Simulation summary

crystal & symmetry & theory & bulk modulus [GPa] \\
\hline
TiMo$_2$Se$_6$ & P3m1 & rVV10 & 47 \\
CaSn$_2$Se$_3$ & Immm & PET-OMat-S+D3(BJ) (machine-learned potential) & 52 \\
SrInAlSe$_4$ & P4/nbm & PET-MAD-S 1.6 (machine-learned potential) & 32 \\
LaYV$_2$O$_8$ & I-4m2 & hybrid DFT (HSE06) & 123 \\
SnSiO3 & R-3 & DFT (PBEsol) & 49 \\
HfRuRhGa & F-43m & HISS & 231 \\
ordered WSi$_{0.5}$Ge$_{0.5}$ & P2/m & hybrid DFT (HSE06) & 223 \\
Ba4BiP3O10 & P1 & DFT (PBEsol) & 56 \\
SrMgInZn & R3m & MACE-MPA-0 (machine-learned potential) & 26 \\
OsPdBi & F-43m & optB88-vdW & 122 \\
AgTi$_2$As$_3$ & P-4m2 & PET-OMat-S (machine-learned potential) & 105 \\
HfTi$_2$Mg & P4/mmm & DFT (PBEsol) & 93 \\